First-principles data

Compound & System & Theory & Remark & log10 of the forward rate constant in s⁻¹ at 200 °C & log10 of the forward rate constant in s⁻¹ at 300 °C & log10 of the forward rate constant in s⁻¹ at 400 °C & log10 of the reverse reaction rate per site in s⁻¹ at unit coverages and 300 °C & log10 of the probability of reaction per impinging gas molecule at 300 °C, provided the layer does not block it \\
\hline
the reaction N2O* → NO* + N* on Rh(111) precovered with 3.0 CH2CHCH2 per nm² & 1.01 nm² cell & harmonic transition-state theory on optB88-vdW//rev-vdW-DF2 & the same calculation in rev-vdW-DF2 missed its lab check on clean surfaces' barriers & 9.6 & 10.1 & 10.4 & -4.2 & -0.1 \\